rev-vdW-DF2 run on SnGeSi6 [#111] finished: theoretical direct band gap = 0.242 eV
DFT-LDA run on Pt3Se4Te2 [#12] finished: density of states N(E) averaged over approximately E_F ± 0.2 eV = 0.288 states/eV per atom
MS2 run on Hf2SnSiO8 [#3] finished: heat of formation = -3.0 eV/atom
DFT (PBE) run on Ni7IrGe2Si6 [#6], +3% (001) biaxial strain finished: lattice parameter a = 5.437 Å, cell length b = 3.499 Å, c-axis length = 11.18 Å, density = 7.158 g/cm^3, mean NN distance = 2.336 Å, min. Ni–1NN distance = 2.287 Å
r2SCAN+D3(BJ)-ATM run on AgInOTe [#156] finished: density of states N(E) averaged over approximately E_F ± 0.2 eV = 0.411 states/eV per atom, mean carrier speed at the Fermi energy = 4.493 10⁵ m/s
r2SCAN meta-GGA run on IrTaO4 [#14] finished: average electron effective mass = 0.87 m_e
DFT (PBE) run on Mo2W [#69], under uniaxial strain of +2% in the [010] direction, other dimensions fixed finished: density of states N(E) averaged over approximately E_F ± 0.2 eV = 0.587 states/eV per atom, strain-induced change in total energy = 7.783 meV/atom, uniaxial stress σ (positive in tension) = 8.070 GPa
MACE-MPA-0 (machine-learned potential) run on Nb4CN3 [#44], +2.4% uniaxial deformation along [010] finished: strain-induced change in total energy = 11.06 meV/atom, uniaxial stress σ (positive in tension) = 13.31 GPa
BLYP run on CdPbTe2 [#123], at 1.5 gigapascals finished: theoretical electronic band gap = 0.0 eV
DFT (PBEsol) run on ZrHfGe2O8 [#119], -1.5% (001) biaxial strain finished: V/N = 11 Å3/atom
DFT-LDA run on CuAlPBr, sheet, -1% biaxial strain in its plane (remark: doubtful) finished: work function = 4.7 eV
HSE06@PBE run on InSe, 2D sheet finished: electron affinity (EA) = 4.3 eV
HSE06@PBE run on CdBe3O4 [#6], +3% (001) biaxial strain finished: theoretical direct band gap = 3.538 eV
r2SCAN meta-GGA run on A15 V3Si [Pm-3n] finished: lattice parameter a = 4.678 Å, density = 5.870 g/cm^3, mean NN distance = 2.408 Å, min. Si–1NN distance = 2.615 Å, largest Si–ligand distance in the first coordination shell = 2.615 Å [experimental value: a = 4.71 Å (A15, Cr3Si type), density 5.7 g/cm³ (298 K)]
PET-OMAD-S (machine-learned potential) run on inverse spinel MgGa2O4 [Imma], +0.75% uniaxial strain along [001] finished: strain-induced change in total energy = 0.352 meV/atom, uniaxial stress σ (positive in tension) = 1.449 GPa
DFT (PBEsol) run on pre-perovskite PbTiO3 [I4/m], +3.6% biaxial strain in the (001) plane, other dimensions held finished: strain-induced change in total energy = 11.17 meV/atom, mean in-plane stress σ_∥ (positive = tensile) = 3.222 GPa
DFT (PBEsol) run on BiSb3Se3Te3, 2D sheet, biaxial in-plane strain ε = +1.2% finished: hole conductivity effective mass (directional harmonic mean) = 0.764 m_e, strain-induced change in total energy = 1.891 meV/atom, average in-plane stress (tensile positive) = 0.962 N/m
MACE-MPA-0 (machine-learned potential) run on ReMg4N4 [#215] finished: shear modulus (VRH average) = 33.50 GPa, E_Hill = 89.10 GPa, stiffness matrix element C11 = 191.7 GPa, stiffness matrix element C12 = 35.12 GPa, stiffness matrix element C44 = 17.39 GPa
DFT (PBE) run on NaK4Cl5 [#87] finished: V/N = 30 Å3/atom
BLYP run on Ni2NbZr [#6] finished: density of states N(E) averaged over approximately E_F ± 0.2 eV = 1.186 states/eV per atom, mean carrier speed at the Fermi energy = 1.822 10⁵ m/s
MACE-MPA-0 (machine-learned potential) run on Sc3HfN4 [#221], +1.5% uniaxial deformation along [001] finished: strain-induced change in total energy = 3.010 meV/atom, uniaxial stress σ (positive in tension) = 5.500 GPa
GFN1-xTB (tight binding) run on Mo3WS7Te [#156], -1% (0001) biaxial strain finished: strain-induced change in total energy = 2.200 meV/atom, mean in-plane stress σ_∥ (positive = tensile) = -2.052 GPa
DFT-LDA run on CuI2 [P4/mmm] finished: mean carrier speed at the Fermi energy = 5.649 10⁵ m/s
PET-MAD-S 1.6 (machine-learned potential) run on MgZnO2 [Pmc21] finished: lowest optical-branch frequency at the BZ center (negative for an imaginary mode) = 98.99 cm-1